Computed values

Within HSE06, Cu2Ag2Sr3P4 (#164) (remark: without LO-TO splitting) is found to have an ω_max(Γ) of 314 cm-1. Within PET-MAD-S 1.6 (machine-learned potential), WInN3 (#11) (remark: without LO-TO splitting) is found to have an ω_max(Γ) of 939 cm-1. AlB3As4 (#160) (pressurized to 4 GPa) was studied in MACE-MPA-0 (machine-learned potential) (remark: without LO-TO splitting), where its ω_max(Γ) equals 529 cm-1. CoCd2MgO4 (#160) was studied in PET-OMat-S (machine-learned potential) (remark: not the ground state; without LO-TO splitting), where its ω_max(Γ) equals 577 cm-1.